Computed values

1. tetragonal rutile SnO₂, Si_Sn, charge +1, spin 1/2, about C2v symmetry, nucleus: Sn with 6 O at 2.05 to 2.12 Å, 3.64 Å from the atom with the most spin, mean of 2 alike: DFT-HSE06 (remark: the isotropic part lacks core polarization) ¹¹⁹Sn isotropic hyperfine parameter 15.8 MHz, axial hyperfine parameter b(¹¹⁹Sn) in A∥ = a + 2b -0.51 MHz